At the HSE06 level, CsCd₄Bi₃ (P4/mmm) (remark: doubtful) shows a density of states N(E) averaged over approximately EF ± 0.2 eV of 0.091 states/eV per atom.